Ti5Si3 in P63/mcm, Ir migration by the interstitial mechanism by DFT-r2SCAN (remark: not checked against measurements; a structure wasn't relaxed in its final electronic state) => activation energy for migration in the [001] direction 0.44 eV, activation energy for migration in three dimensions 2.46 eV, formation energy of the highest transition state for Ir migration, referenced to bulk Ir 0.93 eV